YTaO₄ [#36]
functional: hybrid DFT (HSE06)
mass per unit volume: 7.014 g cm⁻³
nearest-neighbor distance averaged over all atoms: 1.994 angstrom
unit cell dimension a: 3.838 angstrom
b-axis length: 15.24 angstrom
lattice parameter c: 5.404 angstrom
average distance d_avg from Y to the 9 nearest atoms: 2.587 angstrom
experiment: YTaO4 (phase not stated): density 7.5 g/cm³ (Nb-activated phosphor)

HfSc2Cu [P4/mmm]
functional: BEEF-vdW
V/N: 20 A^3/atom

KTiO₃ [#12]
functional: rMS-RPBEl
effective mass of electrons: 1.36 m_e

MgHgCd₂Se₄ [#17], (2,2) superlattice
functional: BLYP
effective mass of electrons: 0.06 m_e

Lu3AlO [Pm-3m]
functional: SevenNet-l3i5 (machine-learned potential)
formation energy: -1.4 eV/atom

Ge₄SSe₃ [#6]
functional: r²SCAN+rVV10
unit cell dimension a: 4.518 angstrom
b-axis length: 3.754 angstrom
lattice parameter c: 10.87 angstrom
mass per unit volume: 5.039 g cm⁻³
nearest-neighbor distance averaged over all atoms: 2.504 angstrom
cell angle beta (conventional cell): 90.33 °

TiAuGeSi [#129]
functional: DFT (PBEsol)
V/N: 16 A^3/atom

Ta4MoWFe2 [P4/mmm], 1 + 1 superlattice
functional: hybrid DFT (HSE06)
density of electronic states g(E) within roughly 0.4 eV on either side of the Fermi level: 0.546 states/eV per atom
spin polarisation near the Fermi level: 14.27 %
maximum site-projected spin moment: 2.343 μ_B